Computed values

1. hexagonal TiPo (10-10) (P6<sub>3</sub>/mmc), 12.9 Å thick layer: rev-vdW-DF2 (remark: doubtful: it includes the strain energy of another functional's geometry) γ<sub>surf</sub> 0.41 J m⁻²
2. tetragonal CoPtNi<sub>3</sub>Al<sub>3</sub> (P4mm): PBEsol density of states within about 0.2 eV of the Fermi energy 0.595 states/eV per atom, G<sub>VRH</sub> 72.60 GPa, E<sub>Hill</sub> 194.1 GPa, second-order elastic constant C<sub>11</sub> 246.5 GPa, second-order elastic constant C<sub>12</sub> 162.1 GPa, second-order elastic constant C<sub>13</sub> 186.1 GPa
3. trigonal ZrMoS<sub>4</sub> (P-3m1), neutral S vacancy (V<sub>S</sub>) (site 3 of 4), 48-atom host supercell: LDA density of states within about 0.4 eV of the Fermi energy 0.321 states/eV per atom
4. monoclinic Y<sub>2</sub>Pt<sub>2</sub>In<sub>3</sub> (001) (C2/m), 13.6 Å thick layer: HSE06 (remark: doubtful: it includes the strain energy of another functional's geometry) γ<sub>surf</sub> 1.09 J m⁻²
5. CaHgBr2 (R-3m), (11-20) surface, 18.7 Å film: HSE06 (remark: doubtful: the result may owe much to the strain of another method's geometry) computed band gap 2.03 eV
6. orthorhombic V<sub>15</sub>W (Cmmm), neutral vanadium vacancy (Vac<sub>V</sub>) (site 1 of 7), 32-atom host supercell: r2SCAN avg. 1NN radial relaxation around the defect (+ outward, − inward) -0.108 Å, largest displacement magnitude among host-lattice atoms 0.139 Å
7. CsPbIBr2 (Cmc21): PBEsol G<sub>VRH</sub> 6.38 GPa, E<sub>Hill</sub> 16.95 GPa, Γ-point frequency of the computational cell's topmost phonon branch 138.7 cm⁻¹, energy of mixing ΔE<sub>mix</sub> (reference states: CsPbI<sub>3</sub> and CsPbBr<sub>3</sub>, both in space group Cmcm) 3.551 meV/atom, ν<sub>H</sub> 0.328, longitudinal sound velocity v<sub>l</sub> (polycrystalline) 2.185 km/s
8. trigonal Ni<sub>2</sub>Ag<sub>2</sub>Cu<sub>2</sub>Al<sub>9</sub> (P3m1), Mg incorporated on the Cu sublattice (Mg<sub>Cu</sub>) (site 2 of 2), 1 out of 6: GAM (remark: doubtful: it includes the strain energy of another functional's geometry) ΔE<sub>sub</sub> 1.38 eV